Calculated properties

| Formula | Case | Theory | Lowest Hirshfeld spin population on one ethoxo ligand | Highest Hirshfeld spin population on one ethoxo ligand |
|---|---|---|---|---|
| gaseous Si(OH)(OEt)3⁺ | doublet, cation of: triethoxy(hydroxy)silane | ωB97X-D3(BJ) | 0.00 | 0.91 |